{"compound": "SiO2(101) (α-cristobalite, 4.9 single silanols/nm²)", "system": "band of the bend of OH bonded to Si (mixed with the Si-O stretch of OH bonded to Si; motion of the slab's own bonds; the higher in wavenumber of 2 such; 2 modes per cell) at the reacting site before the step O-SiMe3* + MoO2Cl2 → O-MoO2Cl* + SiMe3Cl (earlier: SiMe3(NMe2) binds at O-H and loses NMe2 as HNMe2), 1.6 nm² cell", "method": "r2SCAN+rVV10", "relative weight of the specified vibration in the band [%]": 45}